Simulation summary

* the aqueous oxidation of the Si-H bond of Si(OSiH3)3-H (a cluster model of silicon's native oxide) by H2O2 with HF, 3 further explicit waters, etchant at 1 mol/L, its parts already together, multistep oxidation: LC-ωPBE-D3(BJ)/SMD//B3LYP-D4 (remark: this method missed its lab check) Gibbs free energy of the reactant complex relative to the separated reactants at 25 °C 34.5 kJ mol⁻¹, free energy of the adduct intermediate relative to the isolated reactants at 25 °C 82.2 kJ mol⁻¹, relative Gibbs energy of TS2 at 25 °C (forming H-O, breaking Si-H and O-O, transferring H, separated reactants = 0) 142.8 kJ mol⁻¹, ΔG of the product complex vs. separated reactants (25 °C) -430.5 kJ mol⁻¹
* the aqueous cleavage of the Si-O bond of Si(OSi(OH)3)F2-OSi(OH)3 (a cluster model of SiO2) by F⁻, 3 further explicit waters, etchant at 1 mol/L, associative path: ωB97M-V/C-PCM//B3LYP-D4 (remark: this method missed its lab check) Gibbs free energy of the reactant complex relative to the separated reactants at 25 °C -16.9 kJ mol⁻¹, ΔG‡(TS1) vs. separated reactants (Si–F formation, 25 °C) -1.8 kJ mol⁻¹, ΔG of the first intermediate (adduct) vs. separated reactants at 25 °C -21.7 kJ mol⁻¹, Gibbs energy at 25 °C of the second transition state, where the silicon–oxygen bond forms, referenced to infinitely separated reactants 1.3 kJ mol⁻¹, free energy of intermediate 2 (an adduct) with respect to the isolated reactants at 25 °C -5.0 kJ mol⁻¹, Gibbs free energy of TS3 (2 H transfers) relative to the separated reactants at 25 °C 34.8 kJ mol⁻¹
* acid-assisted Si–Cl hydrolysis of SiCl3-Cl in water (acid: H3O⁺), associative pathway, 3 additional explicit waters, etchant concentration 1 mol/L: ωB97M-V/SMD//B3LYP-D4 (remark: this method missed its lab check; probably too high, as the hydronium must stay beside the bond) Gibbs free energy of the reactant complex relative to the separated reactants at 25 °C 50.5 kJ mol⁻¹, ΔG‡(TS1) vs. separated reactants (Si–O formation, 25 °C) 80.2 kJ mol⁻¹, free energy of the adduct intermediate relative to the isolated reactants at 25 °C 65.5 kJ mol⁻¹, relative Gibbs energy of TS2 at 25 °C (Si-Cl cleavage and 2 H transfers, separated reactants set to zero) 78.9 kJ mol⁻¹, ΔG of the product complex vs. separated reactants (25 °C) 27.5 kJ mol⁻¹
* wet chemical oxidation of the Ge-S bond in GeS2 (cluster model GeH2(OH)-SGeH3) by aqueous Br2, 3 additional explicit water molecules, 1 M etchant, stepwise oxidation: LC-ωPBE-D3(BJ)/SMD//B3LYP-D4 (remark: this method missed its lab check) Gibbs free energy of the reactant complex relative to the separated reactants at 25 °C 29.5 kJ mol⁻¹, Gibbs energy at 25 °C of intermediate 1 (bond not yet cleaved) with respect to the infinitely separated reactants 30.8 kJ mol⁻¹, Gibbs free energy of the second intermediate (bond cleaved, new group on the central atom) relative to the separated reactants at 25 °C -21.2 kJ mol⁻¹, G(Int3) − G(separated reactants) at 25 °C (Int3: bond cleaved, new group on the centre) -15.3 kJ mol⁻¹, ΔG of the product complex vs. separated reactants (25 °C) -26.0 kJ mol⁻¹